First-principles data

We ran SevenNet-l3i5 (machine-learned potential) on magnesium zinc oxide (MgZn2O3) (Imm2, No. 44) and found that its formation energy is -1.83 eV/atom.
When CdIn2Se2S2 (C2, No. 5) is calculated with MACE-MPA-0+D3(BJ) (machine-learned potential), the Voigt–Reuss–Hill shear modulus is 15.89 GPa, the E_VRH is 41.39 GPa, the frequency of the highest optical mode at Γ in the computed cell is 300.2 cm⁻¹, the ΔE_mix vs. I-4 CdIn2Se4 and I-4 CdIn2S4 is 4.600 meV per atom, the Poisson's ratio (Voigt–Reuss–Hill average) is 0.303 and the polycrystalline longitudinal sound velocity is 3.370 km s⁻¹.